Computed values

amorphous InGaZnO4, O atom (bonded to 2 In and 2 Zn; 3.89 Å from the defect) at interstitial H (charge +1; as a hydroxyl; nearest metals Zn at 2.2 Å, In at 2.5 Å, In at 2.6 Å, Ga at 2.6 Å and In at 2.7 Å) by DFT (r2SCAN) (remark: not checked against measurements; a learned potential made the glass; without the cell's charged background, about 0.2 eV higher per unit of positive charge; with the core hole its sign may differ) => initial-state O 1s core-level binding energy shift relative to the O average in the defect-free film 0.10 eV, initial-state O 1s core-level shift (CLS) from the same atom's binding energy in the pristine structure 0.01 eV